rSCAN run on Ag2BeI4 [I-42m] finished: hole mass (harmonic mean over directions) = 0.635 m_e
PBEsol run on Ga3AlZn4O10 [Fmm2] finished: hole mass (harmonic mean over directions) = 2.922 m_e
PBEsol+D3(BJ) run on Ga2InTe2Se [Cm] finished: hole mass (harmonic mean over directions) = 0.538 m_e
r2SCAN run on Bi2Ba5O2 [P4/mmm] finished: hole mass (harmonic mean over directions) = 0.214 m_e
optB88-vdW run on GaBNP [P3m1], -3.6% biaxial strain in the (0001) plane finished: hole mass (harmonic mean over directions) = 0.407 m_e
r2SCAN run on AlGaSe3 [R32] finished: hole mass (harmonic mean over directions) = 0.479 m_e, shear modulus (Hill average) = 33.21 GPa, Young's modulus (Hill average) = 87.43 GPa, elastic constant C11 = 134.8 GPa, elastic constant C12 = 64.47 GPa
PBEsol run on Mg3BeS2Te2 [R3m] finished: hole mass (harmonic mean over directions) = 0.438 m_e, shear modulus (Hill average) = 17.28 GPa, Young's modulus (Hill average) = 46.47 GPa, elastic constant C11 = 79.81 GPa, elastic constant C12 = 35.29 GPa
r2SCAN run on SrZn2F6 [P-31m] (remark: doubtful) finished: hole mass (harmonic mean over directions) = 5.069 m_e
WC run on Cs3ClBr2 [P-3m1] (remark: doubtful) finished: hole mass (harmonic mean over directions) = 1.942 m_e
r2SCAN+D4 run on Ba2CaSiO5 [P-42m] (remark: doubtful) finished: hole mass (harmonic mean over directions) = 1.002 m_e
mBEEF run on ReAuO4 [I-4] finished: hole mass (harmonic mean over directions) = 1.540 m_e
r2SCAN+D4 run on Na2Fr2TeSe [Imma] finished: hole mass (harmonic mean over directions) = 1.008 m_e
r2SCAN run on AlInCaCl5F [P1] finished: hole mass (harmonic mean over directions) = 1.076 m_e, highest zone-centre vibration of the computed cell = 577.5 cm⁻¹, energy of mixing from CaInAlF6 and CaInAlCl6 in the P312 structure = -13.79 meV/atom
r2SCAN run on In3ZnPTeSe3 [P1] finished: hole mass (harmonic mean over directions) = 0.260 m_e, highest zone-centre vibration of the computed cell = 327.3 cm⁻¹, energy of mixing from ZnIn3PTe4 and ZnIn3PSe4 in the P1 structure = 5.301 meV/atom
r2SCAN run on SnTl2HgI4 [C2/m] finished: hole mass (harmonic mean over directions) = 0.579 m_e
mBEEF run on Tl2KRbBr2Cl2 [P2/m] (remark: doubtful) finished: hole mass (harmonic mean over directions) = 1.458 m_e
r2SCAN run on CuInSO [C2/m] (remark: doubtful) finished: hole mass (harmonic mean over directions) = 0.981 m_e
r2SCAN+rVV10 run on Zn4BeS2Se3 [R3m] finished: hole mass (harmonic mean over directions) = 0.386 m_e
PBEsol run on MgGeSb2O8 [C2/m] (remark: doubtful) finished: hole mass (harmonic mean over directions) = 1.186 m_e
PBEsol run on SnAgKCl6 [P312] (remark: doubtful) finished: hole mass (harmonic mean over directions) = 3.087 m_e
mBJ run on hafnium germanate [Cmmm] finished: hole mass (harmonic mean over directions) = 1.944 m_e
r2SCAN+D3(BJ)-ATM run on Zn2HgCdSe4 [R3m] finished: hole mass (harmonic mean over directions) = 0.203 m_e
r2SCAN run on SnSrSSe [Pmm2] finished: hole mass (harmonic mean over directions) = 0.139 m_e
PBEsol run on Al2MgSeS3 [Cm] (remark: doubtful) finished: hole mass (harmonic mean over directions) = 0.892 m_e